Computed values

BaSn<sub>2</sub>Ge<sub>2</sub> (I4/mmm, tetragonal), (100) face, 9.8 Å thick film / DFT (LDA) / work function Φ 3.7 eV
Pt<sub>8</sub>Ge (I4/mmm, tetragonal), (110) face, 11.7 Å thick film / r2SCAN+SOC / work function Φ 5.5 eV